{"compound": "Ti4TaRu5", "space_group": "P4/mmm", "system": "(110) surface, 6.5 Å film", "method": "PBEsol", "workfunction [eV]": 4.66}